La4AlSi3 [Pmm2] by DFT-r2SCAN → resistivity times mean free path along worst axis 61.9 ×10⁻¹⁶ Ω m², spin polarisation of current -2 %
YScAu4Zn2 [R-3m] by DFT-r2SCAN → resistivity times mean free path along worst axis 15.8 ×10⁻¹⁶ Ω m²
Y2AgSi3 [Fmmm] by DFT-r2SCAN → resistivity times mean free path along worst axis 37.2 ×10⁻¹⁶ Ω m²
LaPdGa [Pnma] by DFT-r2SCAN → resistivity times mean free path along worst axis 30.8 ×10⁻¹⁶ Ω m²
ScFeGa5 [P4/mmm] by DFT-r2SCAN → resistivity times mean free path along worst axis 30.0 ×10⁻¹⁶ Ω m²
Ti4Ni15Zn [P4/mmm] by DFT-r2SCAN → resistivity times mean free path along worst axis 94.6 ×10⁻¹⁶ Ω m², spin polarisation of current 3 %
Ca2Rh4InSb3 [P-4m2] by DFT-r2SCAN → resistivity times mean free path along worst axis 27.0 ×10⁻¹⁶ Ω m²
Sc5Si3 [I4/mcm] by DFT-r2SCAN → resistivity times mean free path along worst axis 32.8 ×10⁻¹⁶ Ω m², spin polarisation of current 9 %
MgIrGe [P-62m] by DFT-r2SCAN → resistivity times mean free path along worst axis 28.0 ×10⁻¹⁶ Ω m²
Zr3Fe [C2/m] by DFT-r2SCAN → resistivity times mean free path along worst axis 41.4 ×10⁻¹⁶ Ω m²
MnFeGa [Pnma] by DFT-r2SCAN → resistivity times mean free path along worst axis 34.0 ×10⁻¹⁶ Ω m²
CrNiSi [Pnma] by DFT-r2SCAN → resistivity times mean free path along worst axis 63.3 ×10⁻¹⁶ Ω m²
Ti3Pd4Si4 [Immm] by DFT-r2SCAN → resistivity times mean free path along worst axis 79.8 ×10⁻¹⁶ Ω m²
CoNi5Pt2 [C2/m] by DFT-r2SCAN → resistivity times mean free path along worst axis 9.96 ×10⁻¹⁶ Ω m², spin polarisation of current 55 %
Pd3PtAg2 [P21/m] by DFT-r2SCAN → resistivity times mean free path along worst axis 16.1 ×10⁻¹⁶ Ω m²
TaV3Ga2C2 [P3m1] by DFT-r2SCAN → resistivity times mean free path along worst axis 28.2 ×10⁻¹⁶ Ω m², spin polarisation of current -2 %
LiMg4PdAu2 [R-3m] by DFT-r2SCAN → resistivity times mean free path along worst axis 17.3 ×10⁻¹⁶ Ω m²
ZrNi4 [Imma] by DFT-r2SCAN → resistivity times mean free path along worst axis 39.8 ×10⁻¹⁶ Ω m², spin polarisation of current -5 %
Hf2Ni6Ge [P-3m1] by DFT-r2SCAN → resistivity times mean free path along worst axis 17.0 ×10⁻¹⁶ Ω m²
Sr4Ag2Ga [R-3m] by DFT-r2SCAN → resistivity times mean free path along worst axis 30.4 ×10⁻¹⁶ Ω m²
HfZrAgAu [P4mm] by DFT-r2SCAN → resistivity times mean free path along worst axis 18.2 ×10⁻¹⁶ Ω m²
TbAuIn [P-62m] by DFT-r2SCAN → resistivity times mean free path along worst axis 75.0 ×10⁻¹⁶ Ω m²
Au6AlSn [C2/m] by DFT-r2SCAN → resistivity times mean free path along worst axis 14.5 ×10⁻¹⁶ Ω m²
CeBiOS2 [P4/nmm] by r2SCAN+rVV10 → resistivity times mean free path along worst axis 935 ×10⁻¹⁶ Ω m², spin polarisation of current -11 %
Hf2MnGe2 [C2/m] by DFT-r2SCAN → resistivity times mean free path along worst axis 47.3 ×10⁻¹⁶ Ω m²
Ni4Cu3Zn2 [C2/m] by DFT-r2SCAN → resistivity times mean free path along worst axis 12.7 ×10⁻¹⁶ Ω m²
Sr2NiIr3Ga4 [P-4m2] by DFT-r2SCAN → resistivity times mean free path along worst axis 27.3 ×10⁻¹⁶ Ω m²
Cu3SnSeS3 [Cm] by DFT-r2SCAN → resistivity times mean free path along worst axis 23.3 ×10⁻¹⁶ Ω m²
AgTi3S6 [R-3] by DFT-r2SCAN → resistivity times mean free path along worst axis 104 ×10⁻¹⁶ Ω m²
Fe3Ni [I4/mmm] by DFT-r2SCAN → resistivity times mean free path along worst axis 9.39 ×10⁻¹⁶ Ω m², spin polarisation of current 75 %
ZrTi2Ru [P4/mmm] by DFT-r2SCAN → resistivity times mean free path along worst axis 14.9 ×10⁻¹⁶ Ω m²
V2CoPd9 [P4/mmm] by DFT-r2SCAN → resistivity times mean free path along worst axis 29.0 ×10⁻¹⁶ Ω m²